Computed values

When Ru diffusion along the Σ9 (221)[1-10] symmetric tilt grain boundary in fcc Rh is calculated with DFT-r2SCAN (remark: this method missed its lab check; not relaxed in its magnetic state), the minimum activation energy over directions, referenced to bulk diffusion is -1.47 eV and the Qgb − Qv + E_seg (minimum over directions, E_seg < 0 for segregation) is -1.52 eV.